Relaxed structures from a DFT study of Mn substituting for Si at the Σ5 (210)[001] symmetric tilt grain boundary in fluorite NiSi2

They can include metastable forms and reference structures, such as a clean host or a free molecule. Learned potentials proposed many of the starting structures, and made any amorphous part.

A periodic cell (MnNi84Si167, net moment 4.2 μB), relaxed in r2SCAN with the first 42 atoms held:
252
Lattice="10.7722 0 0 5.3861 12.0437 0 0 0 25.7388" pbc="T T T"
Si 12.147 4.046 0.102
Si 4.014 4.057 0.12
Ni 2.696 5.966 0.09
Si 9.455 10.068 0.102
Si 12.093 10.079 0.12
Ni 10.775 11.988 0.09
Si 9.263 4.115 0.163
Si 6.57 10.136 0.163
Si 6.797 3.93 0.279
Si 14.876 9.952 0.279
Ni 10.621 0.058 0.409
Ni 7.928 6.08 0.409
Si 1.195 1.73 1.262
Si 4.316 1.717 1.298
Si 9.155 1.817 1.287
Si 12.395 7.739 1.298
Si 6.462 7.84 1.287
Si 9.274 7.751 1.262
Ni 6.696 1.787 1.36
Ni 4.003 7.809 1.36
Ni 10.716 3.628 1.915
Ni 8.023 9.65 1.915
Ni 5.268 3.761 1.99
Ni 13.347 9.783 1.99
Si 3.988 5.501 23.761
Si 6.817 5.533 23.784
Si 9.336 5.643 23.813
Si 12.13 5.596 23.805
Si 12.068 11.523 23.761
Si 9.437 11.618 23.805
Si 14.896 11.555 23.784
Si 6.643 11.665 23.813
Ni 5.478 3.757 24.126
Ni 10.667 3.772 24.136
Ni 7.974 9.794 24.136
Ni 13.557 9.779 24.126
Si 9.615 1.795 24.716
Si 6.922 7.817 24.716
Si 6.573 1.77 24.83
Si 3.88 7.792 24.83
Si 2.765 2.062 25.245
Si 10.844 8.084 25.245
Si 12.138 5.445 2.305
Si 3.983 5.641 2.289
Si 9.445 11.466 2.304
Si 12.062 11.662 2.29
Si 6.719 5.474 2.422
Si 9.371 5.472 2.358
Si 6.677 11.493 2.359
Si 14.799 11.495 2.423
Ni 2.699 1.208 3.013
Ni 10.778 7.231 3.014
Ni 8.15 1.217 3.219
Ni 5.457 7.24 3.222
Si 6.714 2.993 3.596
Si 12.112 3.009 3.645
Si 9.418 9.03 3.647
Si 14.793 9.015 3.597
Si 4.007 3.029 3.691
Si 9.449 3.017 3.733
Si 6.758 9.039 3.736
Si 12.086 9.05 3.691
Ni 2.655 4.868 4.143
Ni 10.733 10.888 4.142
Ni 8.1 4.84 4.195
Ni 5.407 10.861 4.199
Si 1.382 0.586 4.834
Si 4.022 0.607 4.831
Si 9.46 6.608 4.835
Si 12.102 6.63 4.831
Si 6.725 0.579 4.872
Si 9.46 0.576 4.9
Si 4.033 6.603 4.877
Si 6.769 6.599 4.903
Ni 5.375 2.382 5.482
Ni 10.831 2.379 5.496
Ni 8.14 8.401 5.5
Ni 13.454 8.405 5.486
Si 4.027 4.218 5.983
Si 6.739 4.185 5.993
Si 9.45 4.2 6.005
Si 12.144 4.222 5.997
Si 6.757 10.22 6.009
Si 9.453 10.243 5.999
Si 12.101 10.238 5.986
Si 14.819 10.207 5.997
Ni 10.79 5.991 6.638
Ni 8.098 12.011 6.638
Ni 5.388 5.964 6.673
Ni 13.46 11.985 6.666
Si 9.439 1.73 7.242
Si 1.376 1.753 7.262
Si 4.059 1.765 7.286
Si 6.731 1.751 7.276
Si 4.043 7.773 7.277
Si 6.752 7.753 7.251
Si 9.453 7.776 7.27
Si 12.137 7.788 7.29
Ni 2.709 3.596 7.761
Ni 8.102 3.569 7.753
Ni 5.412 9.589 7.758
Ni 10.784 9.619 7.772
Si 9.446 5.356 8.426
Si 12.133 5.374 8.43
Si 6.759 11.376 8.429
Si 9.431 11.396 8.438
Si 4.072 5.342 8.495
Si 6.732 5.321 8.474
Si 14.81 11.344 8.461
Si 12.15 11.368 8.494
Ni 10.78 1.094 9.024
Ni 8.09 7.114 9.036
Ni 5.398 1.116 9.078
Ni 13.485 7.136 9.076
Si 9.453 2.916 9.528
Si 1.34 2.958 9.543
Si 6.761 8.937 9.546
Si 6.766 2.933 9.639
Si 4.035 2.968 9.632
Si 4.083 8.955 9.645
Si 9.421 8.977 9.565
Si 12.128 8.991 9.63
Ni 10.788 4.747 10.221
Ni 8.09 10.767 10.241
Ni 5.414 4.709 10.259
Ni 13.502 10.735 10.252
Si 6.719 0.42 10.936
Si 1.265 0.48 10.902
Si 4.091 0.516 10.894
Si 4.035 6.449 10.937
Si 6.824 6.397 10.948
Si 9.373 6.517 10.899
Si 12.17 6.539 10.888
Si 9.525 0.362 10.952
Ni 8.185 2.223 11.246
Ni 2.599 2.257 11.243
Ni 5.493 8.269 11.273
Ni 10.707 8.296 11.257
Si 9.278 4.175 11.82
Si 12.273 4.24 11.95
Si 6.578 10.221 11.863
Si 9.589 10.266 11.959
Si 5.295 3.952 12.374
Si 13.359 9.991 12.358
Ni 5.38 0.067 12.966
Si 9.556 1.933 13.029
Si 4.05 1.965 12.986
Si 6.703 2.006 12.96
Ni 8.236 5.924 12.963
Ni 13.455 6.066 12.95
Si 3.98 8.014 12.965
Si 12.147 7.981 13.001
Si 1.298 2.089 13.137
Si 6.867 7.884 13.062
Si 9.352 8.094 13.143
Ni 0.119 0.006 13.181
Si 6.874 4.338 14.136
Si 14.923 10.377 14.101
Si 9.653 4.221 14.157
Ni 12.148 4.22 14.217
Si 3.749 4.295 14.177
Ni 9.451 10.248 14.224
Si 6.912 10.253 14.179
Si 11.822 10.322 14.168
Ni 8.118 2.407 14.78
Ni 5.343 8.532 14.768
Ni 2.789 2.236 14.857
Ni 10.876 8.267 14.856
Si 4.085 0.374 15.156
Si 6.686 0.596 15.169
Si 9.452 0.566 15.227
Si 12.194 6.399 15.152
Si 4.093 6.61 15.197
Mn 6.834 6.58 15.196
Si 1.336 0.535 15.278
Si 9.39 6.584 15.327
Ni 5.304 4.734 15.911
Ni 13.419 10.861 15.88
Ni 10.697 4.814 16.072
Ni 7.997 10.812 16.075
Si 6.718 3.008 16.518
Si 12.124 3.031 16.46
Si 9.451 9.055 16.481
Si 14.78 9.057 16.519
Si 4.033 2.964 16.574
Si 9.391 3.015 16.599
Si 6.706 8.96 16.573
Si 12.141 9.014 16.555
Ni 5.403 1.138 17.022
Ni 13.494 7.172 17.011
Ni 10.74 1.175 17.054
Ni 8.125 7.25 17.198
Si 6.699 5.463 17.642
Si 4.037 5.397 17.707
Si 12.117 5.438 17.742
Si 9.42 11.445 17.74
Si 12.129 11.445 17.712
Si 14.763 11.454 17.698
Si 9.406 5.447 17.787
Si 6.693 11.45 17.759
Ni 2.67 3.624 18.369
Ni 8.02 3.642 18.361
Ni 5.321 9.66 18.359
Ni 10.802 9.668 18.368
Si 1.319 1.819 18.861
Si 4.042 1.798 18.854
Si 6.701 1.8 18.86
Si 9.4 1.824 18.87
Si 4.013 7.815 18.856
Si 12.136 7.819 18.855
Si 6.706 7.853 18.903
Si 9.451 7.87 18.922
Ni 2.687 0.047 19.537
Ni 8.066 0.038 19.512
Ni 5.362 6.049 19.501
Ni 10.794 6.067 19.564
Si 6.701 4.272 20.116
Si 9.41 4.286 20.114
Si 6.712 10.299 20.112
Si 9.425 10.288 20.147
Si 14.782 10.288 20.133
Si 4.014 4.252 20.151
Si 12.116 4.258 20.162
Si 12.111 10.281 20.163
Ni 5.368 2.421 20.633
Ni 10.739 2.444 20.63
Ni 13.456 8.441 20.639
Ni 8.053 8.484 20.66
Si 6.727 0.648 21.305
Si 1.346 0.695 21.333
Si 9.398 0.66 21.301
Si 4.034 6.661 21.305
Si 6.705 6.684 21.292
Si 9.427 6.721 21.336
Si 4.002 0.674 21.362
Si 12.098 6.693 21.376
Ni 8.069 4.926 21.895
Ni 5.375 10.944 21.899
Ni 10.758 10.928 21.947
Ni 2.685 4.897 21.956
Si 6.738 3.061 22.416
Si 9.392 3.098 22.41
Si 6.698 9.123 22.421
Si 14.823 9.076 22.424
Si 4.045 3.047 22.507
Si 12.077 3.084 22.506
Si 9.388 9.113 22.518
Si 12.121 9.074 22.506
Ni 2.654 1.309 23.134
Ni 8.066 1.27 23.112
Ni 5.376 7.288 23.11
Ni 10.735 7.332 23.135

A periodic cell (MnNi84Si167, net moment 4.2 μB), relaxed in r2SCAN with the first 42 atoms held:
252
Lattice="10.7722 0 0 5.3861 12.0437 0 0 0 25.7388" pbc="T T T"
Si 12.147 4.046 0.102
Si 4.014 4.057 0.12
Ni 2.696 5.966 0.09
Si 9.455 10.068 0.102
Si 12.093 10.079 0.12
Ni 10.775 11.988 0.09
Si 9.263 4.115 0.163
Si 6.57 10.136 0.163
Si 6.797 3.93 0.279
Si 14.876 9.952 0.279
Ni 10.621 0.058 0.409
Ni 7.928 6.08 0.409
Si 1.195 1.73 1.262
Si 4.316 1.717 1.298
Si 9.155 1.817 1.287
Si 12.395 7.739 1.298
Si 6.462 7.84 1.287
Si 9.274 7.751 1.262
Ni 6.696 1.787 1.36
Ni 4.003 7.809 1.36
Ni 10.716 3.628 1.915
Ni 8.023 9.65 1.915
Ni 5.268 3.761 1.99
Ni 13.347 9.783 1.99
Si 3.988 5.501 23.761
Si 6.817 5.533 23.784
Si 9.336 5.643 23.813
Si 12.13 5.596 23.805
Si 12.068 11.523 23.761
Si 9.437 11.618 23.805
Si 14.896 11.555 23.784
Si 6.643 11.665 23.813
Ni 5.478 3.757 24.126
Ni 10.667 3.772 24.136
Ni 7.974 9.794 24.136
Ni 13.557 9.779 24.126
Si 9.615 1.795 24.716
Si 6.922 7.817 24.716
Si 6.573 1.77 24.83
Si 3.88 7.792 24.83
Si 2.765 2.062 25.245
Si 10.844 8.084 25.245
Si 12.138 5.445 2.305
Si 3.984 5.642 2.289
Si 9.445 11.467 2.306
Si 12.062 11.663 2.289
Si 6.72 5.474 2.423
Si 9.371 5.473 2.358
Si 6.679 11.495 2.358
Si 14.799 11.495 2.423
Ni 2.699 1.21 3.012
Ni 10.778 7.231 3.013
Ni 8.15 1.218 3.222
Ni 5.458 7.241 3.221
Si 6.714 2.995 3.597
Si 12.113 3.009 3.645
Si 9.419 9.031 3.646
Si 14.795 9.018 3.594
Si 4.007 3.029 3.691
Si 9.451 3.017 3.735
Si 6.759 9.04 3.736
Si 12.086 9.052 3.689
Ni 2.655 4.868 4.141
Ni 10.734 10.89 4.143
Ni 8.102 4.842 4.197
Ni 5.409 10.863 4.198
Si 1.385 0.588 4.834
Si 4.023 0.61 4.829
Si 9.462 6.61 4.834
Si 12.104 6.632 4.83
Si 6.726 0.581 4.876
Si 9.463 0.578 4.902
Si 4.033 6.603 4.873
Si 6.771 6.602 4.902
Ni 5.374 2.385 5.483
Ni 10.835 2.381 5.499
Ni 8.142 8.405 5.502
Ni 13.456 8.409 5.476
Si 4.024 4.219 5.985
Si 6.739 4.187 5.992
Si 9.454 4.202 6.005
Si 12.149 4.224 5.998
Si 6.761 10.226 6.008
Si 9.456 10.247 6.001
Si 12.105 10.24 5.984
Si 14.821 10.208 5.995
Ni 10.794 5.994 6.638
Ni 8.103 12.018 6.637
Ni 5.385 5.967 6.669
Ni 13.465 11.985 6.669
Si 9.444 1.731 7.245
Si 6.75 7.756 7.248
Si 1.377 1.758 7.269
Si 4.063 1.772 7.293
Si 6.735 1.751 7.273
Si 4.044 7.78 7.266
Si 9.461 7.78 7.269
Si 12.141 7.795 7.282
Ni 8.106 3.566 7.746
Ni 2.708 3.604 7.773
Ni 5.415 9.595 7.756
Ni 10.793 9.625 7.772
Si 9.448 5.358 8.419
Si 12.129 5.382 8.439
Si 6.763 11.386 8.425
Si 9.441 11.405 8.435
Si 4.077 5.349 8.498
Si 6.739 5.322 8.458
Si 14.81 11.343 8.467
Si 12.16 11.368 8.502
Ni 10.78 1.095 9.031
Ni 8.093 7.117 9.028
Ni 5.413 1.121 9.08
Ni 13.486 7.149 9.059
Si 9.454 2.923 9.531
Si 6.772 8.949 9.537
Si 6.784 2.935 9.635
Si 1.339 2.965 9.555
Si 4.048 2.974 9.641
Si 4.089 8.957 9.642
Si 9.422 8.985 9.554
Si 12.123 8.991 9.645
Ni 10.772 4.753 10.227
Ni 8.102 10.779 10.227
Ni 5.439 4.715 10.255
Ni 13.509 10.729 10.27
Si 6.731 0.423 10.939
Si 1.274 0.487 10.903
Si 4.101 0.523 10.894
Si 6.828 6.4 10.948
Si 4.043 6.469 10.904
Si 9.349 6.513 10.915
Si 12.166 6.543 10.868
Si 9.528 0.367 10.956
Ni 2.608 2.254 11.245
Ni 8.199 2.241 11.26
Ni 5.511 8.277 11.265
Ni 10.686 8.288 11.257
Si 9.254 4.214 11.846
Si 6.572 10.251 11.84
Si 12.262 4.234 11.948
Si 9.593 10.278 11.955
Si 5.332 3.958 12.367
Si 13.425 9.941 12.375
Ni 13.454 6.03 12.813
Ni 5.384 0.07 12.976
Si 9.597 1.923 13.028
Si 4.068 1.994 12.985
Si 6.718 1.975 12.965
Si 6.918 7.923 13.032
Si 4.024 7.963 12.985
Si 12.158 7.95 13.002
Si 1.306 2.1 13.144
Si 9.359 8.106 13.137
Ni 8.231 5.941 13.247
Ni 5.539 12.019 13.201
Si 6.892 4.278 14.137
Si 7.012 10.261 14.15
Si 14.987 10.331 14.125
Si 9.69 4.207 14.164
Si 3.789 4.312 14.189
Ni 12.171 4.256 14.237
Ni 9.465 10.261 14.219
Si 11.852 10.308 14.152
Ni 8.155 2.374 14.777
Ni 5.531 8.516 14.768
Ni 2.813 2.261 14.856
Ni 10.868 8.278 14.852
Mn 3.966 6.601 15.138
Si 4.111 0.394 15.159
Si 9.487 0.536 15.218
Si 6.721 0.566 15.169
Si 12.175 6.424 15.23
Si 6.721 6.572 15.239
Si 1.365 0.548 15.278
Si 9.416 6.563 15.285
Ni 5.456 4.723 15.919
Ni 13.459 10.821 15.873
Ni 10.69 4.805 16.093
Ni 8.033 10.846 16.09
Si 1.371 3.038 16.46
Si 6.778 2.976 16.533
Si 4.041 8.97 16.478
Si 9.44 9.049 16.469
Si 4.087 2.973 16.563
Si 9.407 2.998 16.608
Si 6.733 9.039 16.61
Si 12.134 9.012 16.565
Ni 5.441 1.132 17.021
Ni 10.755 1.169 17.054
Ni 8.059 7.194 17.069
Ni 13.429 7.215 17.152
Si 4.051 5.435 17.632
Si 6.716 5.41 17.716
Si 12.142 11.414 17.7
Si 14.776 11.433 17.689
Si 9.387 5.437 17.785
Si 12.106 5.44 17.77
Si 6.704 11.461 17.768
Si 9.436 11.466 17.755
Ni 2.704 3.636 18.343
Ni 8.049 3.617 18.395
Ni 5.328 9.656 18.361
Ni 10.765 9.662 18.368
Si 4.058 1.802 18.846
Si 1.337 1.835 18.855
Si 6.714 1.787 18.871
Si 9.419 1.797 18.877
Si 4.008 7.83 18.9
Si 6.701 7.833 18.867
Si 9.415 7.848 18.866
Si 12.103 7.837 18.911
Ni 8.066 0.015 19.507
Ni 2.689 0.062 19.542
Ni 5.365 6.045 19.498
Ni 10.754 6.067 19.568
Si 4.02 4.256 20.139
Si 6.703 4.261 20.131
Si 9.413 4.275 20.137
Si 12.119 4.264 20.143
Si 6.717 10.308 20.111
Si 9.414 10.294 20.149
Si 14.786 10.273 20.135
Si 12.1 10.266 20.161
Ni 5.372 2.416 20.635
Ni 10.755 2.442 20.631
Ni 8.047 8.471 20.624
Ni 13.45 8.45 20.68
Si 6.729 0.639 21.303
Si 1.352 0.696 21.338
Si 9.404 0.654 21.296
Si 4.034 6.663 21.302
Si 6.705 6.677 21.292
Si 9.413 6.717 21.345
Si 4.003 0.676 21.366
Si 12.084 6.696 21.372
Ni 2.679 4.901 21.945
Ni 8.061 4.917 21.908
Ni 5.382 10.943 21.899
Ni 10.754 10.925 21.948
Si 6.737 3.05 22.424
Si 9.396 3.093 22.41
Si 6.703 9.116 22.41
Si 14.827 9.079 22.437
Si 4.043 3.052 22.501
Si 12.082 3.085 22.508
Si 9.384 9.109 22.505
Si 12.116 9.075 22.521
Ni 2.658 1.31 23.137
Ni 8.07 1.266 23.108
Ni 5.378 7.287 23.109
Ni 10.73 7.332 23.137

A periodic cell (MnNi84Si167, net moment 3.8 μB), relaxed in r2SCAN with the first 42 atoms held:
252
Lattice="10.7722 0 0 5.3861 12.0437 0 0 0 25.7388" pbc="T T T"
Si 12.147 4.046 0.102
Si 4.014 4.057 0.12
Ni 2.696 5.966 0.09
Si 9.455 10.068 0.102
Si 12.093 10.079 0.12
Ni 10.775 11.988 0.09
Si 9.263 4.115 0.163
Si 6.57 10.136 0.163
Si 6.797 3.93 0.279
Si 14.876 9.952 0.279
Ni 10.621 0.058 0.409
Ni 7.928 6.08 0.409
Si 1.195 1.73 1.262
Si 4.316 1.717 1.298
Si 9.155 1.817 1.287
Si 12.395 7.739 1.298
Si 6.462 7.84 1.287
Si 9.274 7.751 1.262
Ni 6.696 1.787 1.36
Ni 4.003 7.809 1.36
Ni 10.716 3.628 1.915
Ni 8.023 9.65 1.915
Ni 5.268 3.761 1.99
Ni 13.347 9.783 1.99
Si 3.988 5.501 23.761
Si 6.817 5.533 23.784
Si 9.336 5.643 23.813
Si 12.13 5.596 23.805
Si 12.068 11.523 23.761
Si 9.437 11.618 23.805
Si 14.896 11.555 23.784
Si 6.643 11.665 23.813
Ni 5.478 3.757 24.126
Ni 10.667 3.772 24.136
Ni 7.974 9.794 24.136
Ni 13.557 9.779 24.126
Si 9.615 1.795 24.716
Si 6.922 7.817 24.716
Si 6.573 1.77 24.83
Si 3.88 7.792 24.83
Si 2.765 2.062 25.245
Si 10.844 8.084 25.245
Si 12.136 5.443 2.301
Si 3.98 5.639 2.286
Si 9.444 11.464 2.31
Si 12.063 11.664 2.29
Si 6.719 5.473 2.424
Si 9.37 5.47 2.361
Si 6.677 11.491 2.361
Si 14.797 11.498 2.422
Ni 2.697 1.206 3.015
Ni 10.779 7.228 3.013
Ni 8.15 1.22 3.219
Ni 5.451 7.238 3.217
Si 6.714 2.993 3.598
Si 12.106 3.004 3.647
Si 9.425 9.034 3.629
Si 14.79 9.014 3.598
Si 4.006 3.025 3.69
Si 9.45 3.019 3.74
Si 6.748 9.045 3.718
Si 12.084 9.049 3.689
Ni 2.647 4.861 4.135
Ni 10.737 10.887 4.146
Ni 8.101 4.838 4.203
Ni 5.401 10.863 4.202
Si 1.381 0.585 4.839
Si 4.021 0.602 4.833
Si 9.46 6.609 4.837
Si 12.099 6.624 4.83
Si 6.727 0.581 4.873
Si 9.454 0.579 4.904
Si 4.018 6.6 4.863
Si 6.769 6.6 4.891
Ni 5.376 2.376 5.481
Ni 10.827 2.376 5.503
Ni 8.139 8.416 5.454
Ni 13.446 8.404 5.483
Si 4.022 4.209 5.969
Si 6.738 4.181 5.998
Si 9.448 4.203 6.027
Si 12.141 4.218 5.997
Si 6.754 10.216 6.006
Si 9.454 10.236 6.002
Si 12.101 10.24 5.99
Si 14.802 10.214 5.992
Ni 5.369 5.959 6.646
Ni 10.791 5.986 6.639
Ni 8.1 12.004 6.642
Ni 13.454 11.994 6.671
Si 6.718 7.779 7.183
Si 9.459 7.789 7.226
Si 1.377 1.748 7.265
Si 9.441 1.735 7.256
Si 4.066 1.753 7.29
Si 6.728 1.755 7.284
Si 4.033 7.767 7.271
Si 12.127 7.781 7.29
Ni 2.716 3.583 7.745
Ni 5.388 9.597 7.749
Ni 8.101 3.565 7.764
Ni 10.785 9.617 7.779
Si 6.723 5.324 8.437
Si 12.129 5.359 8.432
Si 6.759 11.368 8.429
Si 4.055 5.341 8.475
Si 9.445 5.382 8.484
Si 9.427 11.376 8.452
Si 12.154 11.368 8.5
Si 14.809 11.354 8.459
Ni 8.046 7.164 8.891
Ni 10.793 1.088 9.026
Ni 5.399 1.109 9.086
Ni 13.475 7.134 9.072
Si 1.367 2.944 9.546
Si 9.465 2.921 9.548
Si 6.748 8.934 9.529
Si 6.77 2.942 9.644
Si 4.028 2.961 9.626
Si 9.409 8.917 9.594
Si 4.067 8.958 9.635
Si 12.149 9.01 9.618
Ni 5.392 4.709 10.236
Ni 10.832 4.688 10.218
Ni 8.082 10.757 10.246
Ni 13.519 10.754 10.264
Si 6.799 6.439 10.792
Si 6.726 0.427 10.944
Si 9.527 0.393 10.941
Si 1.269 0.477 10.915
Si 4.098 0.503 10.901
Si 4.005 6.437 10.927
Si 12.086 6.545 10.871
Mn 9.246 6.541 10.997
Ni 2.619 2.238 11.261
Ni 8.181 2.245 11.272
Ni 5.469 8.261 11.266
Ni 10.788 8.405 11.277
Si 9.184 4.271 11.814
Si 6.532 10.224 11.843
Si 12.288 4.235 11.946
Si 9.613 10.281 11.953
Si 5.336 3.981 12.363
Si 13.37 9.979 12.369
Ni 13.465 6.054 12.944
Ni 5.386 0.068 13.008
Si 4.086 1.981 12.988
Si 6.711 1.98 12.979
Si 9.582 1.961 13.032
Si 6.89 7.873 13.02
Si 4.001 7.993 12.97
Si 12.173 7.964 13.01
Si 1.298 2.08 13.144
Si 9.418 8.07 13.139
Ni 5.526 12.006 13.261
Ni 8.269 5.98 13.487
Si 7.018 10.177 14.137
Si 14.961 10.322 14.126
Si 9.699 4.195 14.168
Ni 12.155 4.226 14.221
Si 3.775 4.298 14.162
Si 6.88 4.287 14.158
Ni 9.458 10.214 14.212
Si 11.856 10.321 14.177
Ni 8.131 2.381 14.8
Ni 5.427 8.418 14.788
Ni 2.819 2.255 14.856
Ni 10.925 8.283 14.881
Si 4.098 0.366 15.153
Si 9.489 0.549 15.225
Si 6.716 0.571 15.182
Si 12.186 6.386 15.168
Si 4.023 6.596 15.18
Si 1.366 0.536 15.279
Si 6.787 6.579 15.26
Si 9.477 6.589 15.366
Ni 5.372 4.809 15.894
Ni 13.467 10.839 15.894
Ni 10.724 4.789 16.108
Ni 8.011 10.81 16.076
Si 1.381 3.016 16.474
Si 6.736 3.008 16.519
Si 4.046 9.036 16.521
Si 9.451 9.039 16.469
Si 4.069 2.988 16.566
Si 9.408 3 16.605
Si 6.706 9.017 16.603
Si 12.17 9.021 16.578
Ni 5.418 1.148 17.013
Ni 13.508 7.169 17.022
Ni 10.764 1.177 17.063
Ni 8.058 7.207 17.104
Si 4.058 5.408 17.712
Si 6.7 5.431 17.709
Si 12.139 11.438 17.703
Si 9.43 11.455 17.738
Si 14.784 11.457 17.706
Si 9.394 5.437 17.776
Si 12.139 5.433 17.759
Si 6.705 11.457 17.765
Ni 2.713 3.629 18.366
Ni 8.02 3.635 18.369
Ni 5.329 9.661 18.373
Ni 10.786 9.66 18.357
Si 1.342 1.83 18.865
Si 4.06 1.796 18.858
Si 6.704 1.793 18.869
Si 9.408 1.816 18.873
Si 4.018 7.817 18.872
Si 6.709 7.845 18.893
Si 12.136 7.823 18.859
Si 9.422 7.861 18.883
Ni 8.064 0.029 19.51
Ni 2.697 0.05 19.538
Ni 5.371 6.048 19.515
Ni 10.776 6.076 19.543
Si 6.707 4.261 20.14
Si 9.411 4.285 20.119
Si 12.121 4.266 20.149
Si 6.72 10.307 20.119
Si 9.428 10.288 20.148
Si 14.784 10.287 20.139
Si 4.026 4.249 20.166
Si 12.103 10.275 20.161
Ni 5.376 2.416 20.644
Ni 10.748 2.45 20.625
Ni 13.453 8.44 20.643
Ni 8.056 8.476 20.639
Si 6.73 0.641 21.31
Si 1.35 0.698 21.332
Si 9.402 0.661 21.298
Si 4.034 6.663 21.311
Si 6.712 6.683 21.301
Si 9.428 6.721 21.336
Si 4.007 0.672 21.367
Si 12.087 6.696 21.37
Ni 8.074 4.924 21.903
Ni 5.38 10.947 21.901
Ni 10.758 10.924 21.949
Ni 2.678 4.902 21.951
Si 6.745 3.055 22.427
Si 9.398 3.096 22.41
Si 6.703 9.121 22.414
Si 14.823 9.079 22.426
Si 4.043 3.049 22.51
Si 12.078 3.085 22.508
Si 9.387 9.11 22.512
Si 12.121 9.072 22.511
Ni 2.654 1.309 23.135
Ni 8.071 1.268 23.111
Ni 5.377 7.29 23.111
Ni 10.734 7.331 23.136
